With DFT-r2SCAN, we obtain for Zr2Au4Al3 [Cmce] a volume per atom of 17.8 Å³/atom.